DFT results

According to r2SCAN+rVV10, ilmenite-type GeMgO$_{3}$ [R$\bar{3}$] (uniaxial [0001] strain of +0.5%) has a hole mass (harmonic mean over directions) of 1.847 m_e.
At the DFT-PBEsol level, Mg4TiSnO8 [P-1] (-1% biaxial strain in the (001) plane) (remark: doubtful) shows a hole mass (harmonic mean over directions) of 2.148 m_e.
According to hybrid DFT (HSE06), Rb4KNaLi2Te4 [#121] (remark: doubtful) has a hole mass (harmonic mean over directions) of 1.171 m_e.
At the DFT (LDA) level, HfS$_{4}$Se$_{6}$Sn$_{4}$ [P3m1] shows a hole mass (harmonic mean over directions) of 0.643 m_e.
At the mTASK level, Na$_{2}$NbO$_{4}$Tl [I$\bar{4}$2m] (+1% biaxial strain parallel to (110)) shows a hole mass (harmonic mean over directions) of 2.206 m_e.
At the DFT (LDA) level, Bi$_{4}$Se$_{7}$Si [P$\bar{3}$m1] (remark: doubtful: the gap is so narrow that the bands may be inverted) shows a hole mass (harmonic mean over directions) of 0.255 m_e.
At the TPSS level, HfPtS3Te [P3m1] (+4.5% uniaxial strain along [0001], other dimensions held) (remark: doubtful) shows a hole mass (harmonic mean over directions) of 2.632 m_e.
According to DFT (r2SCAN), C12H30I4N2 [C2/m] (at 6 GPa) (remark: doubtful) has a hole mass (harmonic mean over directions) of 2.109 m_e.